Task: estimate the PBEsol on HSE06 geometries result for C on O's site next to F on O's site in HfO2 (Pca21) (charge 0, spin 1/2, on the O site with 3 Hf at a mean 2.10 Å and the O site with 4 Hf at a mean 2.18 Å, about C1 symmetry, nucleus: Hf with 6 O at 2.04 to 2.29 Å and 1 C at 2.23 Å, 2.23 Å from the atom with the most spin) (remark: this charge is never the stable one; the electron may be partly the host's own).
Answer: net spin on the atom (in its Voronoi cell) 0.052 electrons